MnAu₆Ge (space group I4/mmm, No. 139)
functional: r²SCAN
mean Bader basin volume (Mn): 11.2 Å³
mean Bader basin volume (Au): 19.0 Å³
mean Bader basin volume (Ge): 14.9 Å³

MnPt₈Ga₂ (space group C2/m, No. 12)
functional: r²SCAN
nearest neighbours (Pt–Ga): 2.51 Å
nearest neighbours (Mn–Pt): 2.65 Å

CsNa(ClO4)2 (space group R-3m)
functional: HSE06
theoretical band gap: 7.83 eV

K2MgSi3O8 (space group P1)
functional: HSE06
theoretical band gap: 6.23 eV